DFT (r2SCAN) gives CoAuIn3 [P3m1, No. 156] (at 9 GPa) a ΔV/V of -7.017 %.
MS-B86bl gives Ti2Ru [P-3m1] (remark: doubtful: it includes the strain energy of another functional's geometry) a formation energy from the elements of -0.51 eV per atom.
DFT (PBEsol) predicts that MgPbPAs [I2_12_12_1, No. 24] (remark: without LO-TO splitting) has a highest phonon wavenumber at q = 0 (without LO–TO splitting) of 336 cm-1.
DFT-LDA predicts that In3B3As4Sb2 [P3m1, No. 156] has a calculated band gap of 0.00 eV.
DFT (PBEsol) gives Pb3ZnSeTe3 [Amm2] a formation energy from the elements of -0.34 eV per atom.
DFT (r2SCAN) predicts that ordered In0.75Ga0.25P0.5Sb0.5 [C2/m, No. 12] (remark: without LO-TO splitting) has a highest phonon wavenumber at q = 0 (without LO–TO splitting) of 224 cm-1.
HSEsol predicts that RhPd2Sn [P4/mmm, No. 123] has a volume of 15.1 Å3/atom.
DFT-LDA gives AlGa3O4 [C2] (remark: doubtful: it includes the strain energy of another functional's geometry) an energy relative to the composition-weighted average of GaO and AlO in their Immm forms of -24.99 meV per atom.
DFT (r2SCAN) gives AgSeO4 [P-1, No. 2] (remark: without LO-TO splitting) a highest phonon wavenumber at q = 0 (without LO–TO splitting) of 855 cm-1.
PBEsol+SOC gives InFeF6 [P-1] (-1.5% uniaxial strain along [11-20]) a maximum local spin moment of 4.148 μB and a largest single-atom μ_orb (magnitude) of 0.013 μB.
DD-r²SCANH gives Sr2CdSe2F2 [P-4m2, No. 115] a calculated band gap of 3.83 eV.
PET-OMat-S (machine-learned potential) predicts that Al2BP2As [I-4m2] has a G_VRH of 52.59 GPa, a Hill Young's modulus EH of 132.7 GPa, a C11 of 167.1 GPa, a C12 of 35.84 GPa, a C13 of 65.43 GPa and a C33 of 170.8 GPa.